DFT results

formula & symmetry & system & method & formation energy [eV] \\
\hline
TiCo2NiSi5 & #156 & neutral Ni vacancy defect (VNi), 36-atom supercell, elemental reference states & MACE-MPA-0 (machine-learned potential) & 2.9 \\